According to MS-PBEl, a free-standing 2D crystal of InBiS (C2/m) (2-layer slab) has an electron affinity of 3.59 eV.
According to GGA-PBEsol, the (100) surface of NpAl$_4$ (Imma) (6.6 Å thick film) (remark: not the ground state; doubtful) has a net magnetic moment of 0.85 μB/atom.
According to optPBE-vdW, a slab cut parallel to the (100) plane of BaNiO2 (about 14 Å thick, with Se for the outermost O) has a net magnetic moment of 0.04 μB/atom.
According to r2SCAN+SOC, Y5Pt2Ag (I4/mcm) has a density of states within about 0.4 eV of the Fermi level of 0.946 states/eV per atom.
According to vdW-DF-cx, a film with its surfaces parallel to the (11$\bar{2}$0) planes of Sr$_2$LaTe$_3$ (t$_{film}$ ≈ 9 Å, surface ∥ parent {110}_cubic, outermost Sr → Ca) has a work function of 2.94 eV.
According to HSE, ordered Ge$_{0.375}$Si$_{0.625}$ (I$\bar{4}$2m) has a calculated band gap of 1.06 eV.
At the PET-MAD-S 1.6 (machine-learned potential) level, the (101) surface of Ta5Mo4 (I4/mmm) (12.1 Å film) shows a surface energy of 3.14 J/m2.
According to EAM (force field), Pt$_3$Ag$_5$ (P4/mmm) has a volume of 16.1 Å³/atom.
At the GGA-PBEsol level, the (100) surface of Y$_3$InS (Cmcm) (3.9 Å thick film) shows a work function of 2.82 eV.
According to r2SCAN+D3(BJ), a neutral Zr-site vacancy (site 2 of 2) in zirconium diselenide (ZrSe$_2$) (P6$_3$/mmc) (periodic cell with 36 atoms) has a mean outward shift of the defect site's first shell of neighbours of -0.194 Å and a largest shift of a host atom of 0.869 Å.
According to HSE, La3Ni4Si2 (C2/m) has a calculated band gap of 0.00 eV.
According to r2SCAN+SOC, Pt2PdTe6 (P-31m) (remark: doubtful: it includes the strain energy of another functional's geometry) has a formation energy of -0.38 eV/atom.
At the r2SCAN+SOC level, a substitutional Ga impurity at the Pt site (next to 8 Cu and 4 Mo) in Mo$_3$Pt$_2$Cu$_3$ (P$\bar{4}$m2) (substituted fraction x = 1/8) shows a density of states within about 0.4 eV of the Fermi level of 0.574 states/eV per atom.
According to HISS, a substitutional Sn impurity at the Sb site (site 3 of 3) in La$_2$Ir$_3$AgSb$_4$ (C222) (substituted fraction x = 1/12) has a density of states within about 0.4 eV of the Fermi level of 0.349 states/eV per atom.
According to r2SCAN+D3(BJ), a substitutional Mg impurity at the Sc site in ordered Sc$_{0.25}$In$_{0.5}$Ga$_{0.25}$N (Cm) (substituted fraction x = 1/4) has a calculated widest gap near the Fermi level of 1.671 eV and a calculated gap between filled and empty levels of 0.000 eV.
According to rVV10, a substitutional Cl impurity at the S site (site 2 of 3) in ordered VPtS$_{1.5}$Se$_{2.5}$ (Cm) (substituted fraction x = 1/6) (remark: doubtful: it relaxed to a cell whose proportions differ from the given one's by over 8%) has a substitution energy of 0.05 eV.
At the HSEsol+SOC level, the (010) surface of Zr$_3$Pt$_3$ZnAl$_2$ (Amm2) (18.3 Å thick film) shows a density of states within about 0.2 eV of the Fermi level of 0.439 states/eV per atom.
According to GGA-PBEsol, BaCaBiBr (R$\bar{3}$m) has an elastic Debye temperature of 157.3 K.
According to vdW-DF-C09, a substitutional Ir impurity at the vanadium site in D022 VPt$_3$ (substituted fraction x = 1/8) (remark: doubtful: it includes the strain energy of another functional's geometry) has a substitution energy of 1.83 eV.
At the DFT-LDA level, a neutral Sb-site vacancy in CuSnSbSe$_3$ (P2$_1$/m) (24-atom supercell, referenced to the pure elements) shows a formation energy of 0.90 eV.
According to BLYP+U, a substitutional vanadium impurity at the Mo site in Rb$_2$MoO$_2$S$_2$ (C2/c) (substituted fraction x = 1/4) has a net spin moment of the cell of 1.003 μB and a largest spin moment on one atom of 0.291 μB.
At the HISS+SOC level, the (001) surface of CdHfF$_6$ (Fm$\bar{3}$m) (12.6 Å thick film) shows an ionization energy of 11.95 eV.
According to HISS+SOC, the (010) surface of InAl$_2$AsSb$_2$ (Imm2) (12.9 Å thick film) has an ionization energy of 5.45 eV.
According to PET-OMat-S (machine-learned potential), ordered Ga$_{0.4}$Al$_{0.6}$N (C2/m) has a lowest optical phonon at the zone centre (negative if imaginary) of 195.5 cm⁻¹.
According to r²SCAN, a substitutional Ta impurity at the vanadium site (6-fold site) in V$_4$C$_3$Si (P6$_3$/mmc) (Ta doping level: 4.17%) has a lattice constant a of 2.941 Å, a lattice constant c of 21.77 Å, a mean distance from the doped site to its 6 nearest neighbours of 2.147 Å and a change in volume per atom of 1.182 %.
At the r²SCAN level, the (11$\bar{2}$0) surface of ordered Hf$_{0.25}$Ti$_{0.75}$As$_{0.5}$P$_{0.5}$ (P3m1) (8.9 Å thick film) shows a surface energy of 1.74 J/m2.
According to MS-B86bl, the (11$\bar{2}$0) surface of Ca$_2$BiSb (R3m) (4.9 Å thick film) (remark: doubtful: it includes the strain energy of another functional's geometry) has a surface energy of 0.57 J/m2.
At the r²SCAN level, a neutral La interstitial in La6Ga2NO (Fm-3m) (30-atom cell) shows a density of states within about 0.4 eV of the Fermi level of 0.666 states/eV per atom.
According to r2SCAN+SOC, the (110) surface of ZrAg$_5$ (P4/mmm) (6.2 Å thick film) (remark: doubtful: it includes the strain energy of another functional's geometry) has a surface energy of 1.18 J/m2.
According to r2SCAN+rVV10, the (0001) surface of Zr$_3$N$_2$ (R$\bar{3}$c) (10.4 Å thick film) has a calculated band gap of 0.00 eV.
At the HSE level, ZrW$_2$ (P6$_3$/mmc) shows a calculated band gap of 0.00 eV. Measurements on ZrW2 (Fd-3m) find a band gap of 0 eV (a metal, no gap).
At the HSEsol level, the (010) surface of Pb$_3$SnS$_4$ (P2$_1$/m) (8.3 Å thick film) shows a calculated smallest direct gap of 2.006 eV.